{"compound": "a-InGaZnO4 (cooling rate 3 K/ps)", "system": "Ga atom (bonded to 4 O at 1.82 to 1.90 Å), defect-free, melt-quenched sample 8", "method": "r²SCAN", "remark": "such values missed their lab check; a learned potential made the glass", "quadrupole coupling C_Q of ⁷¹Ga [MHz]": 13.4, "field-gradient asymmetry η": 0.59}